Computed values

PBEsol ΔSCF on r²SCAN geometries gives Rh_{Zr} in monoclinic ZrO2 in P21/c (charge -3, atom: Rh with 4 O at 1.99 to 2.09 Å and 1 Zr at 2.72 Å, part of the defect) (remark: such values missed their lab check, which had only other elements) a Rh 3d binding energy minus that of rhodium substituting for zirconium in charge state -1 of -2.69 eV.